Simulation summary

amorphous SiO2 surface model (OH coverage = 4.1 nm⁻²), band of the skeletal bend at N bonded to two C and Si (mixed with the skeletal bend at Si bonded to two C, N and O; one mode per cell) at the reacting site after the step O-H* + SiMe3(NEt2) → O-SiMe2(NEt2)* + CH4, 1.5 nm² cell by DFT (PBEsol) (remark: not checked against measurements; one small patch, and a learned potential made the glass; the product may have lower forms) => infrared intensity (per cell, field normal to the surface) 17 km/mol